formula & symmetry & system & functional & remark & result \\
\hline
Mg$_{2}$ZnSSe$_{2}$ & Cmc2$_{1}$ & - & HISS+SOC & - & computed direct band gap 3.894 eV \\
Sc$_{2}$Pt$_{4}$AlGe & Amm2 & substitutional Ni on the Pt site (next to 1 Al, 2 Ge, 4 Pt and 4 Sc), 1-in-12 replacement & GGA-PBEsol & - & mean density of states in a window of roughly ±0.4 eV centred on E$_{F}$ 0.332 states/eV per atom \\
TiCoCu & P4/nmm & substitutional Zn on the Cu site, 1-in-8 replacement & r²SCAN & doubtful: it includes the strain energy of another functional's geometry & substitutional energy 0.1 eV \\
Ca$_{8}$AuBi$_{5}$ & I-4 & - & HSE & - & computed largest E$_{g}$ near the Fermi energy 0.907 eV; computed HOMO-LUMO gap 0.907 eV \\